MgBeSe2O8 (space group P-4, No. 81) by DFT-r2SCAN -> formation energy -1.45 eV atom⁻¹
In6Cs8Si7O26 (space group P1, No. 1) by r2SCANh -> calculated minimum direct band gap 2.97 eV, calculated density 4.95 g/cm3, ΔE vs. competing phases 84 meV/atom
CrAlSc3N5 (space group Cm, No. 8) by DFT-r2SCAN -> cell volume per atom 10.6 Å3/atom
hexagonal InN by DFT-r2SCAN -> calculated density 6.86 g/cm3, atomisation energy per atom 3.69 eV atom⁻¹; vs experiment: density = 6.78 g/cm³ (wurtzite), cohesive energy = 3.86 eV per atom (heats of formation)
MoNbGaO7 (space group Pc, No. 7) by r2SCAN+rVV10 -> cell volume per atom 11.3 Å3/atom
FeTi3N (space group Pm-3m, No. 221) by DFT-PBEsol -> largest atomic magnetic moment 2.22 μ_B, μ_0M_s 0.33 T, abs((N_↑ − N_↓)/(N_↑ + N_↓)) at E_F 18 %, E(lowest non-FM order) − E(FM) 31 meV per magnetic atom
Co8Ge (space group I4/mmm, No. 139) by DFT-r2SCAN -> net spin moment 1.58 μB/atom
TiGa5O4 (space group P63/mmc, No. 194) by DFT-r2SCAN (remark: the magnetic order is undecided) -> largest atomic magnetic moment 0.58 μ_B, μ_0M_s 0.00 T, abs((N_↑ − N_↓)/(N_↑ + N_↓)) at E_F 0.00 %, E(lowest non-FM order) − E(FM) -1 meV per magnetic atom
Nb2SeO6 (space group Cmm2) by r2SCAN+rVV10 -> net spin moment 0.00 μB/atom
B2 GaRh (space group Pm-3m, No. 221) by r2SCAN+rVV10 -> net spin moment 0.00 μB/atom
Mo2SrO7 (space group P4/mbm, No. 127) by DFT-r2SCAN -> calculated minimum direct band gap 2.59 eV
YMg2O6P (space group P-1, No. 2) by r2SCAN+rVV10 -> formation energy -3.16 eV atom⁻¹